Formula; Symmetry; System; Method; Remark; Calculated Eg [eV]; expt.
Ag2CaBaTe2F2; P4mm, tetragonal; lattice fixed to that of BaSrAg2Te2F2; evGW0@r2SCAN; -; 2.41; -
Ir8AgAu; P2/m; -; HSE03; -; 0.00; -
TiPdNi4; F-43m; -2.4% uniaxial strain along [001]; DFT-PBEsol; -; 0.00; -
Hf4B2GeZn; P-6m2, hexagonal; lattice fixed to that of Hf4C2GeZn; hybrid DFT (HSE06); -; 0.00; -
scheelite-type BaMoO4; I41/a; -; optPBE-vdW; -; 3.95; optical gap = 4.3 eV (scheelite, powder, solid-state synthesis at 900 C, crystallite size 154 nm, UV-Vis absorption)
ScRu2 intermetallic; Fd-3m, cubic; -; hybrid DFT (HSE06); -; 0.00; ScRu2 (C14, P63/mmc): band gap = 0 eV (a metal, no gap)
C14H14I6Sn; Cc, monoclinic; -; hybrid DFT (HSE06); -; 1.61; -
Ge2S3H2; R-3, rhombohedral; pressurized to 4.5 GPa; RS-DDH; -; 3.21; -
SnZnCuAgTe4; C2, monoclinic; -; DFT (r2SCAN); -; 0.00; -
scandium indium nitride Sc5InN6; P4/mmm, tetragonal; -; DFT (LDA); doubtful: the gap is so narrow that the bands may be crossed or inverted; 0.09; -
LiSbO3 (lithium antimonate); R-3c, rhombohedral; -; r2SCANh; -; 3.72; -
InSbSSe2; P3m1; -0.5% uniaxial strain along [11-20]; M05-2X; -; 2.82; -
barium yttrium selenide BaY2Se3; P-3m1, trigonal; C2/m-type ordering; r2SCAN+rVV10; -; 0.00; -
nickel zirconium oxide NiZrO3; R-3, rhombohedral; -; DFT-PBEsol; doubtful: two programs disagree under PBEsol; 1.15; -
cadmium strontium oxide CdSr2O3; C2/m, monoclinic; -; DD-RSH-CAM+SOC; -; 4.79; -
La8IrRuZn6 intermetallic; Cmmm, orthorhombic; pressurized to 1 GPa; vdW-DF-cx; -; 0.00; -
niobium tin platinum sulfide NbSnPtS6; P3m1, trigonal; pressurized to 2 GPa; hybrid DFT (HSE06); -; 0.00; -
orthorhombic perovskite GaYbO3; -; -; BEEF-vdW; 4f levels left out; 4.04; -
ordered TiSe1.5Te0.5; P-6m2, hexagonal; uniaxial [0001] strain of +2.4%, laterally clamped; HSE06+D3(BJ); -; 0.00; -
ordered Hf0.5Ti0.5O2; P-42_1m, tetragonal; -; DFT-PBEsol; -; 2.33; Hf0.5Ti0.5O2 (orthorhombic, Pbcn): optical gap = 3.42 eV (film, as deposited, indirect allowed transition, XPS Hf:Ti 0.48:0.52, optical absorption)
indium gallium magnesium oxide InGaMgO4; R3m, rhombohedral; -; r2SCANh; -; 3.53; -
wurtzite ZnS; P63mc; -; HISS; -; 3.99; band gap = 3.91 eV (2H, 2 K, gap at Gamma)
PbCsSiO3F; P-6m2, hexagonal; -; GW (G0W0@HSE06); -; 5.50; -
niobium tungsten sulfide NbWS4; Cm, monoclinic; -; rev-vdW-DF2; -; 0.00; -
Y4AsSb2Se; Cmmm, orthorhombic; -; HISS; -; 0.00; -
Cd2Mg2Se3Te; C2, monoclinic; -; HSEsol; -; 2.21; -
NiAuCuIn intermetallic; P4_2/mmc, tetragonal; -; hybrid DFT (HSE06); -; 0.00; -
calcium lanthanum yttrium telluride CaLaY2Te4; P2/m, monoclinic; uniaxial [001] strain of +1.6%, laterally clamped; hybrid DFT (HSE06); -; 0.00; -
C6H10N2O4; Ibam, orthorhombic; -; r2SCANh; -; 2.24; -
PbGe3Te4; R3m, rhombohedral; pressurized to 1 GPa; DFT-PBEsol; -; 0.43; -
Ru4Zr2HfGe2Si2; Immm, orthorhombic; lattice fixed to that of HfZr2Ni4Ge2Si2; DFT-PBEsol; -; 0.00; -
AgBC4N4 (silver tetracyanoborate); P-43m, cubic; under uniaxial strain of +0.8% in the [001] direction; hybrid DFT (HSE06); -; 6.06; -